Compound & Space group & Case & Functional & Remark & Result \\
\hline
gas-phase reaction Hf(NMe2)3(O2CH) → Hf(NMe2)3 + O2CH & - & - & PBE0-D3(BJ) & not checked against measurements; the functionals disagree widely & bond-breaking enthalpy at 298 K 537.5 kJ mol⁻¹; ΔrS(298 K, 1 bar) 178 J/(mol K) \\
gaseous Rh(acac)(C2H4) & - & name: (acetylacetonato)(ethylene)rhodium & ωB97X-D3(BJ) & - & minimum Rh–O distance between central atom and ligand 1.964 Å; maximum Rh–O distance (central atom to ligand) 2.022 Å; Rh(center)–C(ligand) distance 2.088 Å; smallest C2H4-Rh-O angle 90 degrees; largest C2H4-Rh-O angle 176 degrees; O-Rh-O bond angle 94 ° \\
a single Ru adatom on Cu(100) with Ni in a quarter of its top layer & - & - & transition-state theory on RPBE with r2SCAN+rVV10's prefactor & not checked against measurements; the added element's arrangement is assumed; the prefactor is assumed, and may be tenfold off & k_ex per path, adatom ↔ surface atom (T = 25 °C) 110 s⁻¹; k_ex per path, adatom ↔ surface atom (T = 100 °C) 14000 s⁻¹; k_ex per path, adatom ↔ surface atom (T = 250 °C) 3.9e+06 s⁻¹; k_ex per path, adatom ↔ surface atom (T = 400 °C) 8.6e+07 s⁻¹ \\
N on O's site in amorphous Ga-Zn oxide (Ga:Zn = 1:2) & - & at an O site originally bonded to Ga at 1.89 Å, Zn at 1.96 Å, Zn at 2.01 Å, Zn at 2.02 Å & DD-PBE0 & a learned potential made the glass; not checked against measurements, and a related check on crystals missed; one site in one model & E_c − ε(+1/−1) 1.35 eV; ε(+1/−1) − E_v 2.67 eV \\
monoclinic HfO₂ & #14 & N incorporated on the O sublattice, on the O site with 3 Hf neighbours at a mean 2.08 Å, net spin 1 μB at charge +4 and 0 μB at charge +3, in a metastable form at charge +4 & DD-r2SCAN & it has rearranged away from the named sites; one charge is never the lowest (negative U); such values missed their lab check & ΔE_rel at q = +4, initial geometry q = +3 1.44 eV; Huang–Rhys factor S for relaxation in charge state +4 from the geometry of charge state +3 35; ħω_eff, charge state q = +4, along the +4/+3 configuration coordinate 36 meV; ΔE_rel at q = +3, initial geometry q = +4 1.44 eV; Huang–Rhys factor S for relaxation in charge state +3 from the geometry of charge state +4 37; ħω_eff, charge state q = +3, along the +4/+3 configuration coordinate 34 meV \\
reaction SiFI₂* → SiI₂* + F* on Ru/Si-terminated CsCl-type RuSi(110) & - & - & RPBE//rev-vdW-DF2 & not checked against measurements & reaction energy for separately adsorbed reactants and products 1.16 eV \\
La on the Hf sublattice paired with a missing O atom at the 180° ferroelectric domain wall on (100) in polar orthorhombic (Pca2₁) Hf₀.₅Zr₀.₅O₂ & - & with the tetragonal pattern kept and the polar layers in register, cations ordered in planes that alternate along c, charge +1, defect at (0, 0, 0) and (0.25, -0.25, -0.25) of the non-polar parent's cell, 3-fold O site, one defect per 51 Å² of wall & LDA on r2SCAN+rVV10 geometries & not checked against measurements; uncorrected for its images' field, which can attract the wall & absolute difference in defect energy between the two domains 0.783 eV \\
SiC & P63mc & N on C's site at the single Shockley stacking fault (3,1) on (0001), 4H polytype, Zhdanov numbers counted towards the Si face, charge +1 & HSE06 on r2SCAN geometries (VASP) & not checked against measurements; uncertain by about 0.005 eV from the potential step across the fault & segregation energy (on the site nearest the fault plane, negative if bound, from the bulk's hexagonal site, from the side of the polar fault on which the guest's energy is lower) 0.117 eV; segregation energy (on the lowest site near the fault, negative if bound, from the bulk's hexagonal site, from the side of the polar fault on which the guest's energy is lower) 0.002 eV \\